barium bismuth oxide (Ba5Bi2O2) [P4/mmm, tetragonal], (102) surface; r2SCAN+rVV10 (remark: may be polar); surface energy 0.66 J/m²
Sc3CuGa2 [P-3m1], (01-12) surface; r²SCAN; surface energy 1.42 J/m²
yttrium copper antimonide (YCu2Sb2) [P4/nmm, tetragonal], (103) surface; r2SCAN+rVV10; surface energy 0.50 J/m²
manganese iron germanide (MnFe2Ge2) [Pmma, orthorhombic], (001) surface; r²SCAN; surface energy 1.50 J/m²
magnesium cobaltite [Fd-3m, cubic], (311) surface, no spin; r2SCAN+U (remark: may be polar); surface energy 2.48 J/m²
ScZr2N3 [P-3m1], (10-13) surface; r²SCAN; surface energy 1.97 J/m²
vanadium gallium carbide (V5Ga2C3) [R-3m, rhombohedral], (10-11) surface; r²SCAN; surface energy 2.32 J/m²
lanthanum palladium antimonide (LaPd4Sb2) [P4_2/mnm, tetragonal], (210) surface; r²SCAN; surface energy 1.00 J/m²
Ge2 O6 Sn1 [P4_2/mnm, tetragonal], (201) surface; r2SCAN+rVV10; surface energy 1.33 J/m²
Ba3(BO3)As [P63/mmc], (0001) surface; r2SCAN+rVV10 (remark: may be polar); surface energy 0.79 J/m²
niobium rhodium germanide (NbRhGe) [Pnma, orthorhombic], (101) surface; r²SCAN; surface energy 2.33 J/m²
intermetallic YCo3 [R-3m, rhombohedral], (0001) surface; r²SCAN; surface energy 1.55 J/m²
zirconium gallium sulfide (Zr4Ga2S) [C2/m, monoclinic], (40-1) surface; r²SCAN; surface energy 1.53 J/m²
intermetallic Ag6Cd [R-3, rhombohedral], (21-31) surface; r²SCAN; surface energy 0.89 J/m²
Pd7InAs2 [I4/mmm], (001) surface; r2SCAN+rVV10; surface energy 1.23 J/m²
ordered Cd0.8Zn0.2Te [R3m, rhombohedral], (11-20) surface; r²SCAN; surface energy 0.26 J/m²